First-principles data

Q: What does DFT-r2SCAN give for Ti substituting for Al at the Σ5 (210)[001] symmetric tilt grain boundary in CsCl-type RuAl (2.51 solute atoms per nm²) (remark: the solute's site lies off the boundary plane)?
A: The shortest Ti-Ru distance is 2.58 Å, the shortest Ti-Al distance is 2.85 Å, the shortest Ti-Ti distance is 2.98 Å and the expansion normal to the boundary, relative to the clean one is 0.04 Å.